Calculated properties

Crystal  Symmetry  System  Method  Remark  Result
PtP  R-3m, No. 166  -  DFT-r2SCAN  -  theoretical electronic band gap 0.00 eV
Pt13Cr3  Amm2, No. 38  -  MVS  not the ground state  magnetic moment per atom 0.61 μB/atom
AgCu3  Pmm2, No. 25  -  HISS  doubtful  Fermi-surface average of v_F 12.20 10⁵ m/s
Pd2Cr  Fmmm, No. 69  -  PBEsol+DMFT  -  maximum long-time d-shell magnetic moment in the paramagnetic phase 3.790 μB; instantaneous d-shell moment (maximum over sites) 3.972 μB
Mo2NbSe4Te2  P3m1, No. 156  -  r2SCAN+rVV10  -  V/N 23.5 A^3/atom
WSSe  P-6m2, No. 187  -0.5% biaxial strain in the (0001) plane  r2SCAN+D3(BJ)  -  (0001) out-of-plane strain 0.189 %
In2B2P3As  P3m1, No. 156  -  DFT-PBEsol  doubtful: it relaxed to a cell whose proportions differ from the given one's by over 8%  V/N 16.9 A^3/atom
OsRb3S4  I4/mmm, No. 139  -  DFT-PBEsol  -  ρ 4.233 g/cc; mean nearest-neighbour distance 2.656 Å; a-axis lattice constant 7.818 Å; unit-cell parameter c 7.379 Å; average distance from the S site to the atoms in its nearest-neighbour shell 2.249 Å